The molybdenum interstitial (Mo_i) in cubic Y2O3 was studied in r²SCAN with HSE06 band edges (remark: a lower state may be missing; less sure for a partly filled d or f shell; an unsure finite-size correction; a charge may not be stable; the host's gap may be too narrow), where its (5+/4+) thermodynamic transition level above the valence band edge equals 1.32 eV, its (5+/4+) thermodynamic transition level below the conduction band edge equals 4.34 eV, its (4+/3+) thermodynamic transition level above the valence band edge equals 1.39 eV, its (4+/3+) thermodynamic transition level below the conduction band edge equals 4.26 eV, its (3+/2+) thermodynamic transition level above the valence band edge equals 2.95 eV and its (3+/2+) thermodynamic transition level below the conduction band edge equals 2.71 eV. dissociative electron attachment to gas-phase MoCl3I yielding Cl⁻ and MoCl2I was studied in PBE0-D3(BJ)//ωB97X-D3(BJ) (remark: not checked against measurements), where its reaction threshold energy from thermochemistry at 0 K equals -0.04 eV. the reaction AlCl2* → AlCl* + Cl* on Co(0001) was studied in harmonic transition-state theory on optB88-vdW//rev-vdW-DF2 (remark: the same calculation in rev-vdW-DF2 missed its lab check on barriers), where its log₁₀ of the forward rate constant k_f (s⁻¹) at 200 °C equals 11.7, its log₁₀ of the forward rate constant k_f (s⁻¹) at 300 °C equals 11.8, its log₁₀ of the forward rate constant k_f (s⁻¹) at 400 °C equals 11.9 and its log10 of the reverse rate constant in s⁻¹ at 300 °C, per site at unit coverages equals 10.1. a parallel bilayer of MoSi2N4 in AbBcBbA BcCaCcB stacking (sites lettered from the bottom, anions in capitals, in an applied vertical field D/ε0, positive upward, atoms held fixed) was studied in HSE06 on r²SCAN+rVV10 geometries (remark: not checked against measurements), where its frozen-ion polarizability normal to the layers per area divided by the vacuum permittivity ε_0 (slope of potential jump vs. field) equals 15.21 Å. Within transition-state theory on HSE06-D3(BJ)//r²SCAN+rVV10, the reaction N-H* + HfCp(NMe2)3 → N-Hf(C5H5)(NMe2)2* + HNMe2 (HfCp(NMe2)3 = (cyclopentadienyl)tris(dimethylamido)hafnium) at a full inhibitor layer of 2,2,6,6-tetramethyl-3,5-heptanedione (enol) (bound by Hthd + NH2* → C11H19O2* + NH3; 1.7 per nm²) on non-crystalline Si3N4 with 4.3 surface NH2 and 4.3 surface NH per square nanometer (at a gas pressure of 10 Pa, in a 1.16 nm² simulation cell) (remark: not checked against measurements; from a constrained structure, not a true saddle; its edge-sharing tetrahedra may be unusually reactive; one patch of a glass that a learned potential made; the slab has a lower form; with estimated vibrations) is found to have an Arrhenius activation energy of the reaction from the adsorbed state at 250 °C of 7.27 eV, a log10 of the surface reaction rate constant relative to the adsorbed state, k in s⁻¹, T = 250 °C of -59.0 and a lg of the reactive collision probability at the surface at 250 °C of -72.0. Within HSE06 hybrid DFT, gallium-site germanium (GeGa) in corundum-type Ga2O3 (remark: this method missed its lab check) is found to have a maximum stable charge state of 1 e and a lowest charge state that is stable of 0.00 e. Within r2SCAN meta-GGA, tellurium-doped 4H-SiC (P6_3mc) containing 3.0×10²¹ cm⁻³ of substitutional Te_Si (6.25% of that sublattice) (periodic neutral impurity centers of C_1h symmetry, pseudo-cubic site with a first shell of 4 C, pristine r2SCAN lattice vectors, non-SOC calculation) (remark: not checked against measurements; its carriers are neither clearly free nor bound) is found to have a ΔE on doping of the lowest split VBM level of -0.209 eV, a spectral weight of the lowest sublevel of the split valence band edge of 15 %, an E_v(doped) − E_v(undoped) for the second-lowest sublevel of the split edge of -0.121 eV and a second-lowest-sublevel spectral weight of the split valence band edge E_v of 76 %. the precursor complex for the gas-phase TaCl5 + SiCl2 → Ta(SiCl3)Cl4 insertion (singlet spin state) was studied in r²SCAN-D4//ωB97X-D3(BJ) (remark: not checked against measurements), where its 298 K enthalpy referenced to the isolated reactants equals -49.8 kJ/mol.